Calculated properties

We ran r²SCAN on Ga2Pt5Hf in #139 and found that its magnetic moment per atom is 0.00 μB per atom.
We ran r²SCAN on SiTe2 in I-4 and found that its magnetic moment per atom is 0.00 μB per atom.
We ran r2SCAN+rVV10 on Tb2Ge2O7 in #1 (remark: 4f moments left out) and found that its magnetic moment per atom is 0.00 μB per atom.
We ran r²SCAN on Mn2FeC6N6 in #162 and found that its magnetic moment per atom is 0.00 μB per atom.
We ran r²SCAN on AuPd2Ge in #62 and found that its magnetic moment per atom is 0.00 μB per atom.
We ran r²SCAN on GaWCo2 in #225 and found that its magnetic moment per atom is 0.74 μB per atom.
We ran r2SCAN+rVV10 on Lu2BaTe4 in #166 and found that its magnetic moment per atom is 0.00 μB per atom.
We ran r²SCAN on ScNaS2 in #166 and found that its magnetic moment per atom is 0.00 μB per atom.